Simulation summary

| crystal | space group | system | functional | result |
|---|---|---|---|---|
| strontium rhodium hafnium oxide Sr2RhHfO6 | P2_1/c | - | r²SCAN | volume 12.8 Å³ per atom |
| hafnium zirconium nitride Hf3ZrN4 | Pm-3m | spin-orbit: if heavy | the Boltzmann equation for a metal (r2SCAN, scaled by Ziman's formula, with PBEsol's spin-orbit correction) | phonon-limited resistivity at 77 K by Ziman's formula in r2SCAN, with any correction for spin-orbit coupling 2.05 μΩ cm |